Computed values

[r²SCAN+rVV10] tetragonal TlCl (space group I4₁/amd): computed least direct gap = 2.71 eV; vs measured: TlCl (CsCl structure, Pm-3m): smallest direct gap 3.41 eV (4.2 K, X6+ to X6-)
[GGA-PBEsol] Li2AgAsSe4 (space group I-42m): computed least direct gap = 0.88 eV